Computed values

PBEsol predicts that the solute Ag on the (0001) surface of Ru [P63/mmc] (unreconstructed, with the A step (close-packed, with a square microfacet), on the vicinal (01-19) surface with terraces 10.5 Å wide on average, between A and B steps in turn, one Ag per 8.1 Å of step) (remark: not checked against measurements) has a step-edge binding energy E_b (most favourable terrace site to most favourable step site, positive for attraction to the step) of 0.50 eV, a change in step formation energy per unit length when Ag moves from a terrace site to a step site of -62 meV/Å, a base-10 logarithm of the occupation of the most favourable step site relative to the most favourable terrace site (dilute Boltzmann approximation, 25 °C) of 8.4, a base-10 logarithm of the occupation of the most favourable step site relative to the most favourable terrace site (dilute Boltzmann approximation, 200 °C) of 5.3 and a base-10 logarithm of the occupation of the most favourable step site relative to the most favourable terrace site (dilute Boltzmann approximation, 400 °C) of 3.7.
r²SCAN+rVV10 on rescaled PBEsol geometries gives atomic N_ads on the (111) face of Cu [Fm-3m] (close-packed B step (triangular riser) of the non-reconstructed (332) vicinal face, 11.7 Å terrace width, N line density 1 per 7.6 Å of step) (remark: not checked against measurements) a step-edge binding energy E_b (most favourable terrace site to most favourable step site, positive for attraction to the step) of 0.31 eV, a change in step formation energy per unit length when N moves from a terrace site to a step site of -41 meV/Å, a base-10 logarithm of the occupation of the most favourable step site relative to the most favourable terrace site (dilute Boltzmann approximation, 25 °C) of 5.2, a base-10 logarithm of the occupation of the most favourable step site relative to the most favourable terrace site (dilute Boltzmann approximation, 200 °C) of 3.3 and a base-10 logarithm of the occupation of the most favourable step site relative to the most favourable terrace site (dilute Boltzmann approximation, 400 °C) of 2.3.